Simulation summary

Ru4Pt (space group I4/mmm, no. 139) / r2SCAN+rVV10 / density of states within about 0.2 eV of the Fermi level: 0.925 states/eV per atom
ThSi (space group Pnma) / WC / density of states within about 0.2 eV of the Fermi level: 0.711 states/eV per atom
Au2AlSn (space group P-6m2, no. 187), uniaxially strained by -1.5% along [0001] / revPBE / density of states within about 0.2 eV of the Fermi level: 0.297 states/eV per atom / mean Fermi velocity: 10.56 10⁵ m/s / energy relative to the unstrained cell: 0.977 meV/atom / uniaxial stress, positive in tension: -1.291 GPa
ZrMoN2 (space group P-3m1, no. 164), under biaxial strain of +3% in the (11-20) plane, other dimensions fixed / LDA / density of states within about 0.2 eV of the Fermi level: 0.323 states/eV per atom
TaCrN2 (space group Imm2), on the lattice of TaNbN2 / r²SCAN / density of states within about 0.2 eV of the Fermi level: 0.414 states/eV per atom / mean Fermi velocity: 2.412 10⁵ m/s / spin polarisation near the Fermi level: 62.52 % / largest spin moment on one atom: 1.885 μB
Ti2CuAl (space group Pmmm), +4.5% shear strain between [001] and [100] / GGA-PBEsol / density of states within about 0.2 eV of the Fermi level: 0.968 states/eV per atom / energy relative to the unstrained cell: 4.114 meV/atom / shear stress: 1.948 GPa
L12 AgPt3, uniaxially strained by -1.5% along [001] / GGA-PBEsol / density of states within about 0.2 eV of the Fermi level: 0.904 states/eV per atom / mean Fermi velocity: 4.301 10⁵ m/s / energy relative to the unstrained cell: 1.259 meV/atom / uniaxial stress, positive in tension: -1.760 GPa
tin ditelluride (SnTe2) (space group P6_3mc, no. 186) / r²SCAN (remark: doubtful) / density of states within about 0.2 eV of the Fermi level: 0.320 states/eV per atom
VNbC2 (space group P-6m2, no. 187), at p = 10 GPa / WC / density of states within about 0.2 eV of the Fermi level: 0.815 states/eV per atom / mean Fermi velocity: 2.897 10⁵ m/s / spin polarisation near the Fermi level: 0.22 % / largest spin moment on one atom: 0.374 μB
HfTa3C4 (space group Pm-3m, no. 221), under biaxial strain of +3% in the (111) plane / GGA-PBE / density of states within about 0.2 eV of the Fermi level: 0.296 states/eV per atom / energy relative to the unstrained cell: 36.15 meV/atom / mean in-plane stress, positive in tension: 16.29 GPa
B2 ScCu / MS2 / density of states within about 0.2 eV of the Fermi level: 0.662 states/eV per atom
Y3Ti3Al2C2 (space group P4mm, no. 99), under biaxial strain of +4.5% in the (100) plane / r²SCAN / density of states within about 0.2 eV of the Fermi level: 0.790 states/eV per atom